First-principles data

Task: estimate the PBE result for WC-type VN.
Answer: lowest q = 0 optical phonon frequency ν_opt (minus sign if imaginary) 544.9 cm⁻¹

Q: What does PBE+D3(BJ) give for hexagonal ordered Ge1.5Si1.5N4 (#174) (+3% [0001] uniaxial strain)?
A: The electron effective mass m* is 0.40 mₑ.